First-principles data

Crystal; Space group; Case; Method; Remark; VBM depth below vacuum [eV]
Ca3Al2Ge4 (110) surface; #12; 3.8-Å-thick slab; BLYP; -; 2.64
Sc2CrF8 (110) surface; #12; 15.3-Å-thick slab; PBEsol+U; -; 6.76
Hf2CN4 (10-11) surface; #164; 14.2-Å-thick slab; r2SCAN+D3(BJ)-ATM; -; 5.73
Ra2TeH2 (101) surface; #139; 8.5-Å-thick slab; HSEsol; -; 3.16
GeSi5 (0001) surface; #155; hydrogen-terminated film, 12.7 Å thick; DFT-LDA; -; 4.28
YAgOSe (11-20) surface; #166; 9.9-Å-thick slab; TASK; -; 5.04
InSbSe3; -; neutral Se vacancy (next to 1 In and 2 Sb) in a sheet, 20-atom cell; HSE06 hybrid DFT; -; 5.06
FrNa2Bi (010) surface; #59; 7.6-Å-thick slab; r2SCAN meta-GGA; -; 2.75
RaGa2Br6; #146; atomically thin sheet, 1 ML; mTASK; -; 7.18
MgLa2SnO6 (11-20) surface; #148; 8.5-Å-thick slab; DFT (PBEsol); -; 6.00
HfS2; #166; atomically thin sheet, 1 ML; DFT-LDA; -; 6.53
NaInSi2O6 pyroxene (001) surface; -; 7.7-Å-thick slab; HISS; -; 7.32
CdZn4S5 (100) surface; #44; 7.7-Å-thick slab; HSEsol; -; 6.75
CuC4N2H4Cl2; -; Hg substituting for Cu in a sheet, 1 in 4; DFT (PBEsol); doubtful: the cells may be in different spin or electronic states, so their differences needn't come from the stated change; 5.49
Al5NAs4 (010) surface; #8; 7.7-Å-thick slab; r2SCAN meta-GGA; -; 5.54
LuSbI6; #5; atomically thin sheet, 3 ML; HSE06+D3; -; 6.64